LAK on r2SCAN geometries run on amorphous InGaZnO4 of low density (4.75 g/cm³), O atom (bonded to 2 In and 1 Ga; 3.68 Å from the defect) at an O vacancy (charge +2; the missing O was bonded to 1 In and 2 Ga; nearest metals In at 2.0 Å, Ga at 2.7 Å, Ga at 3.0 Å, Ga at 3.2 Å and Ga at 3.7 Å) (remark: such values missed their lab check; a learned potential made the glass; includes a lasting rearrangement of the glass) finished: quadrupole coupling C_Q of ¹⁷O = 3.64 MHz